Computed values

| Compound | Symmetry | Case | Theory | Remark | S (300 K, doping 1e+18 cm⁻³) [uV/K] | S (300 K, doping 1e+19 cm⁻³) [uV/K] | S (300 K, doping 1e+20 cm⁻³) [uV/K] | S (300 K, doping 1e+21 cm⁻³) [uV/K] |
|---|---|---|---|---|---|---|---|---|
| baryte (BaO4S) | - | electrons | HSE06+SOC | - | -399 | -209 | -67 | -42 |
| Sm3GaC | Pm-3m | holes | r²SCAN+SOC | The undoped crystal's own electrons and holes change the coefficient by 10 μV/K or more up to 10²⁰ per cm³ at 300 K, up to 10²¹ at 600 K and up to 10²¹ at 900 K, and the second set's often at heavier doping and lower temperature too. Those values hang on the overlap, and on giving electrons and holes the same relaxation time. r2SCAN can close a real gap | 22 | 23 | 33 | 54 |
| α-O8S2Zr | - | holes | r²SCAN+SOC | The holes are so heavy that they may hop rather than move in bands, which the calculation assumes | 762 | 564 | 367 | 179 |
| MoO5Sr2 | #1 | holes | r²SCAN+SOC | The holes are so heavy that they may hop rather than move in bands, which the calculation assumes | 785 | 587 | 388 | 184 |